Simulation summary

formula  symmetry  system  functional  remark  result
GaSnMoO6  P42nm  -  r²SCAN+U and HSE06  -  strongest infrared line 396 cm-1; strongest infrared line's intensity 3382 km/mol; total infrared intensity 11429 km/mol; highest polar longitudinal frequency 789 cm-1
Bi2Sb2S3  R-3m  -  r²SCAN+SOC  The undoped crystal's own electrons and holes change the coefficient by 10 μV/K or more up to 10¹⁸ per cm³ at 300 K, up to 10²⁰ at 600 K and up to 10²⁰ at 900 K, and the second set's often at heavier doping and lower temperature too. Those values, of which some even have their sign reversed, hang on the gap, and on giving electrons and holes the same relaxation time. r2SCAN usually makes a gap too narrow. HSE06 gives these bands a gap of 0.20 eV  undoped Seebeck coefficient (300 K) -12 μV/K; undoped Seebeck coefficient (600 K) -23 μV/K; undoped Seebeck coefficient (900 K) -38 μV/K
B20 PtAl  -  -  DFT-r2SCAN  -  highest phonon energy 47 meV
rhombohedral CaPd(CO3)2  R-3  at 300 kelvin  DFT-r2SCAN  -  cubic forces at classical thermal displacements percent of harmonic 14; four phonon percent of heat carrying phonons scattering 15; tunnelling percent of conductivity 5